La4Zn2N [C2/m, monoclinic] was studied in r²SCAN, where its states at the Fermi level per eV per atom of its element (La 5d) equals 0.93, its states at the Fermi level per eV per atom of its element (La 4f) equals 0.084, its states at the Fermi level per eV per atom of its element (Zn 3d) equals 0.010 and its states at the Fermi level per eV per atom of its element (N 2p) equals 0.090.
Within r2SCAN+rVV10 shifted to the HSE06 gap, CsTl2AgBr4 [Cmcm, orthorhombic] is found to have an onset of direct absorption at 1 per μm of 3.38 eV, a calculated onset above band gap of 0.08 eV, an onset of direct absorption at 10 per μm of 4.05 eV, a direct absorption at 589 nm of 0.00 per μm and an efficiency of an ideal solar cell 0.5 μm thick by direct absorption of 1.6 %.
Sc9ZrIn2 [P4/mmm, tetragonal] was studied in r²SCAN, where its mean Bader charge (Sc) equals 0.83 e, its mean Bader charge (Zr) equals -2.43 e and its mean Bader charge (In) equals -2.36 e.
Within r²SCAN, Ba2Ca2Zn [I4/mmm, tetragonal] is found to have a resistivity times mean free path along worst axis of 56.9 ×10⁻¹⁶ Ω m² and a spin polarisation of current of -13 %.
C12H33F12N6NaO12Si2 [P-1] was studied in HSE, where its calculated band gap equals 6.24 eV.
Within r2SCAN+rVV10, Ta2Se8I [I422, tetragonal] is found to have a volume of 26.6 Å³/atom.
Within r²SCAN, Ca2AuZn7 [P-4m2, tetragonal] is found to have a plasma frequency of 6.24 eV, a rms Fermi velocity of 7.95 ×10⁵ m/s, a resistivity times mean free path of 10.6 ×10⁻¹⁶ Ω m², a lowest plasma frequency of 5.01 eV, a highest plasma frequency of 6.77 eV and a resistivity times mean free path along best axis of 8.88 ×10⁻¹⁶ Ω m².
Within r2SCAN+U shifted to the HSE06 gap, Cs3MnF6 [I4/mmm, tetragonal] is found to have a refractive index at long wavelengths of 1.51, an electronic permittivity of 2.29, a refractive index at 589 nm of 1.52, a birefringence at long wavelengths of 0.040, a birefringence at 589 nm of 0.044 and a Abbe number of 65.
PtZnGa [Cm, monoclinic] was studied in r²SCAN, where its width of hyperbolic range equals 0.00 eV and its mean interband ε2 from 800 to 2500 nm equals 31.
Within r2SCAN+rVV10, C16H12I2N4 [P2_1/c, monoclinic] is found to have a mean Bader charge (C) of 0.14 e, a mean Bader charge (H) of 0.08 e, a mean Bader charge (N) of -0.89 e and a mean Bader charge (I) of 0.18 e.
Within r²SCAN, BaIr2Sb2 [P2_1/m, monoclinic] is found to have a resistivity times mean free path along worst axis of 49.7 ×10⁻¹⁶ Ω m².
Within r²SCAN, Ag2NbVS4 [P-6m2, hexagonal] is found to have a bulk modulus of 84 GPa.
Within HSE, Pb4Ti3TeO13 [R3m, rhombohedral] is found to have a calculated least direct gap of 3.21 eV, a calculated band gap with spin-orbit coupling of 2.26 eV and a calculated least direct gap with spin-orbit coupling of 3.07 eV.
GaAl4Sb5 [Imm2] was studied in r2SCAN+rVV10, where its distance to the next valence band equals 0.00 eV.
BaRuZnGa2 [P4/mmm, tetragonal] was studied in r²SCAN, where its shear modulus equals 40.4 GPa, its Young's modulus equals 103 GPa, its Poisson ratio equals 0.28, its density equals 6.44 g/cm³, its hydrostatic bulk modulus equals 77.8 GPa and its universal anisotropy index equals 3.8.
CuS2Cl [P21/c] was studied in r2SCAN+rVV10 shifted to the HSE06 gap, where its refractive index at long wavelengths equals 2.67, its electronic permittivity equals 7.14, its refractive index at 589 nm equals 3.65, its birefringence at long wavelengths equals 0.760, its birefringence at 589 nm equals 2.019 and its onset of direct absorption at 1 per μm equals 1.90 eV.
Sc4PdCuGa2 [R-3m, rhombohedral] was studied in r²SCAN, where its permittivity at 633 nm (ε1) equals 2.6 and its permittivity at 633 nm (ε2) equals 13.
Within r²SCAN, CaAuF6 [P-1] is found to have an energy of formation of -2.23 eV/atom.
Within r2SCAN shifted to the HSE06 gap, PdSi64 [P-43m, cubic] is found to have a refractive index at long wavelengths of 3.40, an electronic permittivity of 11.6, a refractive index at 589 nm of 3.88, an onset of direct absorption at 1 per μm of 1.92 eV, a calculated onset above band gap of 0.80 eV and an onset of direct absorption at 10 per μm of 3.00 eV.
Within r²SCAN, CsMgCl3·6H2O [C2/c, monoclinic] is found to have an energy above hull of 0.0 meV/atom, a cohesive energy of 3.57 eV/atom and a density of 2.00 g/cm³.
Within r²SCAN, Sr2PbV2O8 [R3m, rhombohedral] is found to have an electron mass (in the ab plane) of 2.2 m_e and an electron mass (along c) of 1.7 m_e.
C7H5CdN3S2 [P2_1/c, monoclinic] was studied in r2SCAN+rVV10, where its electrons per atom (filled shells, H 1s) equals 0.7, its band centre from the valence band top (filled shells, H 1s) equals -5.98 eV, its electrons per atom (filled shells, S 3p) equals 4.4 and its band centre from the valence band top (filled shells, S 3p) equals -2.13 eV.
The 99Ru Mössbauer spectrum of YCoRuGa2 [I-4m2, tetragonal] was studied in r²SCAN, where its isomer shift against Ru metal (Ru) equals -0.31 mm/s, its quadrupole coupling (Ru) equals 0.53 mm/s, its field gradient Vzz (Ru) equals 6.84 ×10²¹ V/m² and its field gradient's asymmetry (Ru) equals 0.00.
Within r2SCAN+U+rVV10 shifted to the HSE06 gap, Na6VBr6Cl2 [Fm-3m, cubic] is found to have a refractive index at long wavelengths of 1.68, an electronic permittivity of 2.83, a refractive index at 589 nm of 1.71, a Abbe number of 41, an onset of direct absorption at 1 per μm of 5.67 eV and a calculated onset above band gap of 1.39 eV.
HfZrAsP [P63mc] was studied in r²SCAN, where its mean Bader basin volume (Hf) equals 13.6 Å³, its mean Bader basin volume (Zr) equals 14.0 Å³, its mean Bader basin volume (As) equals 25.8 Å³ and its mean Bader basin volume (P) equals 23.0 Å³.
Hf2Ni5Ir [Pbam, orthorhombic] was studied in r²SCAN, where its plasma frequency equals 3.07 eV, its rms Fermi velocity equals 2.97 ×10⁵ m/s, its resistivity times mean free path equals 19.3 ×10⁻¹⁶ Ω m², its lowest plasma frequency equals 2.75 eV, its highest plasma frequency equals 3.31 eV and its resistivity times mean free path along best axis equals 16.2 ×10⁻¹⁶ Ω m².
Within r2SCAN+U, LaAcCr2O8 [I-4m2, tetragonal] is found to have a mean Bader charge (La) of 2.26 e, a mean Bader charge (Cr) of 2.12 e, a mean Bader charge (Ac) of 2.38 e and a mean Bader charge (O) of -1.11 e.
Within r²SCAN, BaPtZn2Sn [I4mm, tetragonal] is found to have an energy of formation of -0.56 eV/atom.
Ca2YScSe4 [P2/m, monoclinic] was studied in r²SCAN, where its states at the Fermi level equals 0.44 per eV per atom.
Within r²SCAN, K5BaH7 [Cmcm, orthorhombic] is found to have a nearest neighbours (K–H) of 2.60 Å and a nearest neighbours (Ba–H) of 2.61 Å.
Within r²SCAN, LiCuSbO4 [Imma, orthorhombic] is found to have an effective density of valence states at 300 K of 1.9e+20 per cm³, a distance to the next valence band of its spin of 0.06 eV and a distance to the valence top of the other spin of 0.04 eV.
YScMg6 [P4/mmm, tetragonal] was studied in r²SCAN, where its shear modulus equals 30.8 GPa, its Young's modulus equals 75.0 GPa, its Poisson ratio equals 0.22, its density equals 2.47 g/cm³, its hydrostatic bulk modulus equals 44.1 GPa and its universal anisotropy index equals 2.0.